Task: estimate the DFT-HSE06 result for trigonal Nb3Br8 in P-3m1.
Answer: computed band gap of the monolayer 1.20 eV

Task: estimate the r2SCAN+rVV10 result for the (001) face of monoclinic ordered ZnSnSb0.5P1.5 in C2 (top layer half a layer of Sb, then Zn).
Answer: outward displacement of the outermost Sb atoms relative to the slab centre -0.08 Å

Q: What does r2SCAN with HSE06 band edges give for a H interstitial (H_i) in tetragonal SrLi2GeS4 in I-42m (in the growth that favours it most)?
A: The charge-state +1 formation energy (EF at the VB maximum) is 0.14 eV and the charge-state -1 formation energy (EF at the VB maximum) is 4.44 eV.

Task: estimate the DFT-HSE06 result for Se on As's site in LiBaAs in P-6m2.
Answer: (0/+) CTL above the VBM 1.22 eV and (0/+) CTL below the CBM 0.00 eV

Task: estimate the DFT-r2SCAN result for an O–Hf defect pair (O_i–Hf_Zr) in monoclinic ZrO2 in P21/c.
Answer: (0/2+) CTL above the VBM 0.25 eV and (2-/0) CTL above the VBM 1.64 eV

Task: estimate the DFT-HSE06 result for a substitutional Tm impurity at the Cd site (TmCd) in tetragonal InCd2AgS4 in I-42m (remark: 4f levels left out).
Answer: (0/+) CTL above the VBM 1.74 eV and (0/+) CTL below the CBM 0.03 eV

Q: What does DD-RSH-CAM give for a Ti-on-La antisite defect (TiLa) in monoclinic Ti2La2O7 (site 2a at 0.35 0.54 0.89) (remark: further charges may be stable)?
A: The no-phonon line energy for hole trapping by the defect in charge state 0 is 3.73 eV, the lattice relaxation energy for hole capture by the 0 charge state is 1.83 eV, the average phonon energy for hole capture in charge state 0 is 65 meV, the classical energy barrier for hole capture by multiphonon emission at charge 0 is 0.50 eV, the PL peak position for radiative hole capture by the 0 charge state is 1.91 eV and the photoluminescence linewidth at room temperature for recombination of a valence-band hole with the defect in charge state 0 is 0.88 eV.

Q: What does r2SCAN+U give for double perovskite WMnCa2O6?
A: The distance between the nearest tungsten and oxygen atoms is 1.92 Å, the distance between the nearest manganese and oxygen atoms is 2.16 Å and the distance between the nearest calcium and oxygen atoms is 2.31 Å.

Q: What does r2SCAN with HSE06 band edges give for a substitutional Al impurity at the Hf site (AlHf) in orthorhombic HfBaF6 in Cmme (remark: further charges may be stable)?
A: The PL band width W(300 K) for electron capture by the 0 state is 0.96 eV.

Task: estimate the DFT-HSE06 result for a substitutional Pb impurity at the Bi site (PbBi) in hexagonal Bi2Si3O9 in P63/m.
Answer: (0/+) CTL above the VBM 0.69 eV, (0/+) CTL below the CBM 4.40 eV, (-/0) CTL above the VBM 1.05 eV and (-/0) CTL below the CBM 4.04 eV

Task: estimate the r2SCAN with HSE06 band edges result for a Si-on-Al antisite defect (SiAl) in hexagonal Al4SiC4 in P63mc (site 2a at 0 0 0, in the growth that favours it most) (remark: further charges may be stable).
Answer: midgap formation energy -0.36 eV

Q: What does DFT-r2SCAN give for a small electron polaron in hexagonal Bi3TeO9B in P63?
A: The trapping energy E_trap is 0.74 eV, the Ec − Et is 2.24 eV and the lattice distortion energy is 1.50 eV.